Simulation summary

| crystal | case | functional | remark | ¹¹⁵In quadrupolar coupling constant C_Q [MHz] | quadrupolar asymmetry |
|---|---|---|---|---|---|
| amorphous InGaZnO4 | In atom (with a share of the trapped electrons; neighbours O at 2.18, 2.19, 2.33, 2.35 and 2.49 Å; nearest metal In at 2.94 Å; 5.32 Å from the defect) at interstitial H (charge -1; as a hydroxyl; nearest metals Zn at 2.3 Å, Ga at 2.4 Å, Zn at 2.6 Å, Ga at 2.7 Å and Zn at 2.7 Å) | r²SCAN | such values missed their lab check, which had only other elements; a learned potential made the glass; the structure isn't a minimum in HSE06; it may ionize in a larger cell; metals trap two of the electrons, and in HSE06 such forms are almost never as stable as charge +1; includes a lasting rearrangement of the glass | 191 | 0.73 |